Computed values

formula, space group, case, theory, remark, result, lab value
Na2(H2SeO3)(SeO4)·H2O, Cmc21, -, r2SCAN meta-GGA, -, average electronic permittivity εel 2.57, -
cubic WTa, Fd-3m, -, PBEsol with spin–orbit coupling, -, Tc assuming an effective Coulomb repulsion μ* of 0.10 0.35 K; Tc assuming an effective Coulomb repulsion μ* of 0.16 0.00 K, -
orthorhombic CdMg3O4, Pmn2_1, -, HSE06 hybrid DFT, -, optical permittivity ε_opt 3.11; RI 1.76; birefringence 0.032; optical reflectivity at photon energies below Eg 0.076; electronic polarisability 10.1 Å³ per formula unit, -
MnAl2Sb2(PO4)6, R-3, -, HSE06 hybrid DFT, -, optical permittivity ε_opt 2.69; RI 1.64; birefringence 0.019; optical reflectivity at photon energies below Eg 0.059; electronic polarisability 36.5 Å³ per formula unit, -
tetragonal HgCuAgGeSe4, I-4, conduction-band electrons, r2SCAN with spin–orbit coupling, "The undoped crystal's own electrons and holes change the coefficient by 10 μV/K or more up to 10¹⁸ per cm³ at 300 K, up to 10¹⁹ at 600 K and up to 10¹⁹ at 900 K, and the second set's often at heavier doping and lower temperature too. Those values hang on the gap, and on giving electrons and holes the same relaxation time. r2SCAN can close a real gap", Seebeck coefficient at 300 K and a carrier concentration of 1e+18 cm⁻³ -75 μV/K; Seebeck coefficient at 300 K and a carrier concentration of 1e+19 cm⁻³ -62 μV/K; Seebeck coefficient at 300 K and a carrier concentration of 1e+20 cm⁻³ -52 μV/K, -
SrFe(CO3)2, P-1, -, HSE06 hybrid DFT, -, optical permittivity ε_opt 2.79; RI 1.67; birefringence 0.195; optical reflectivity at photon energies below Eg 0.063; electronic polarisability 10.6 Å³ per formula unit, -
tetragonal IrNdSi3, I4mm, holes in the valence band, HSE06 hybrid DFT, -, Seebeck coefficient at 300 K and a carrier concentration of 1e+18 cm⁻³ 4 μV/K; Seebeck coefficient at 300 K and a carrier concentration of 1e+19 cm⁻³ 4 μV/K; Seebeck coefficient at 300 K and a carrier concentration of 1e+20 cm⁻³ 4 μV/K; Seebeck coefficient at 300 K and a carrier concentration of 1e+21 cm⁻³ 3 μV/K, -
tetragonal CoAsO4, I4_1md, conduction-band electrons, HSE06 with spin–orbit coupling, -, Seebeck coefficient at 900 K and a carrier concentration of 1e+18 cm⁻³ -613 μV/K; Seebeck coefficient at 900 K and a carrier concentration of 1e+19 cm⁻³ -418 μV/K; Seebeck coefficient at 900 K and a carrier concentration of 1e+20 cm⁻³ -247 μV/K; Seebeck coefficient at 900 K and a carrier concentration of 1e+21 cm⁻³ -156 μV/K, -
TbAsSe, Pnma, -, r2SCAN meta-GGA, -, √⟨u²⟩ per Cartesian component for Tb at 0 K 0.033 Å; √⟨u²⟩ per Cartesian component for As at 0 K 0.042 Å; √⟨u²⟩ per Cartesian component for Se at 0 K 0.039 Å, -
MgScCrS4, Imma, -, r2SCAN and PBEsol+U, -, static dielectric constant ε0 12.8, -
tetragonal Cd3Cs7Br13, I4/mcm, -, r2SCAN+rVV10, -, average second-order on-site IFC of Cs atoms 24 N/m; average second-order on-site IFC of Cd atoms 99 N/m; average second-order on-site IFC of Br atoms 45 N/m, -
BiScO4, P2/c, electrons, HSE06 with spin–orbit coupling, -, maximum PF/τ at 300 K with a Seebeck coefficient of at least 100 μV/K in magnitude 2.8 ×10¹⁰ W/(m K² s); maximum PF/τ at 600 K with a Seebeck coefficient of at least 100 μV/K in magnitude 12 ×10¹⁰ W/(m K² s), -
TiNi2Cu, Pmmn, -, r2SCAN meta-GGA, -, square root of the a-axis mean-square displacement of Cu at 298 K 0.073 Å; root-mean-square displacement of copper atoms along b at 298 K 0.067 Å; square root of the c-axis mean-square displacement (MSD) of Cu at 298 K 0.075 Å, -
tetragonal Pt4ZrHf2Sb4, I-42m, -, r2SCAN meta-GGA, -, band center of the strongest IR absorption 165 cm⁻¹; intensity of the strongest IR band 557 km/mol; combined IR intensity of all vibrational modes 1149 km/mol; highest LO frequency of the IR-active modes 224 cm⁻¹, -
hexagonal InGaO3, P63/mmc, -, r2SCAN meta-GGA, -, electron-phonon contribution to the band gap temperature coefficient at 300 K (fixed lattice) -0.65 meV/K; constant-volume zero-point band-gap renormalisation -378 meV; electron-phonon renormalization of the band gap at 300 K (fixed lattice) -479 meV, -
tetragonal W3Ti, P4/mmm, -, r2SCAN meta-GGA, -, phonon energy ħω below which 50% of the resistivity ρ(77 K) arises 17 meV, -
AuSiAs, C2, -, HSE06 with spin–orbit coupling, -, Seebeck coefficient S of the undoped material in its most conductive direction at 600 K 193 μV/K; Seebeck coefficient S of the undoped material in its most conductive direction at 900 K 111 μV/K; undoped Seebeck coefficient along the second-best conducting direction at 600 K 401 μV/K; undoped Seebeck coefficient along the second-best conducting direction at 900 K 275 μV/K; undoped Seebeck coefficient along the third-best conducting direction at 600 K -532 μV/K; undoped Seebeck coefficient along the third-best conducting direction at 900 K -334 μV/K, -
3C-silicon carbide, -, -, r2SCAN meta-GGA, -, NLO coefficient d_powder 8.00 pm/V; largest nonlinear optical coefficient d with fundamental and second harmonic polarised in the same direction 10.9 pm/V; RI 2.554; Miller δ 0.048 pm/V, refractive index = 2.55 (3C)
monoclinic In4MnZnS8, Cm, for T = 600 K, r2SCAN+rVV10, -, cubic anharmonic force as a percentage of the harmonic force at classical thermal displacements 28; four-phonon percentage of the total scattering rate of heat-carrying phonons 17; tunnelling contribution as a percentage of thermal conductivity 9, -
LaIrGe3, I4mm, -, PBEsol with spin–orbit coupling, -, "temperature coefficient of resistance (TCR) at 300 K 0.36 % per K; specific electrical resistance at 77 K 4.6 μΩ·cm; electrical resistivity ρ at 300 K of a 8 nm wire oriented along the most favourable of the three axes 40 μΩ·cm; electronic mean free path λ at T = 300 K weighted by contribution to the current 8.6 nm; transport relaxation time τtr (Drude model, 300 K) 14 fs; electronic thermal conductivity from the Wiedemann–Franz law at 300 K 27 W/(m·K)", -
rhombohedral ScInB2O6, R-3, -, HSE06 hybrid DFT, -, optical permittivity ε_opt 3.36; RI 1.83; birefringence 0.092; optical reflectivity at photon energies below Eg 0.087; electronic polarisability 10.8 Å³ per formula unit, -
Y3AgGeS7, P63, -, r2SCAN meta-GGA, -, specific heat cv at 298 K 0.406 J/g·K, -
rhombohedral ZnDyPO, R-3m, -, r2SCAN meta-GGA, -, phonon cutoff frequency 569 cm⁻¹; highest zone-center longitudinal optical phonon frequency 568 cm⁻¹; phonon band center 240 cm⁻¹; Debye characteristic temperature from the first moment of the phonon spectrum 461 K; width of the largest phonon bandgap 36 cm⁻¹; zero-point energy correction 44.7 meV per atom, -
rock salt strontium oxide, -, holes in the valence band, HSE06 with spin–orbit coupling, -, Seebeck coefficient at 600 K and a carrier concentration of 1e+18 cm⁻³ 845 μV/K; Seebeck coefficient at 600 K and a carrier concentration of 1e+19 cm⁻³ 647 μV/K; Seebeck coefficient at 600 K and a carrier concentration of 1e+20 cm⁻³ 450 μV/K; Seebeck coefficient at 600 K and a carrier concentration of 1e+21 cm⁻³ 265 μV/K, -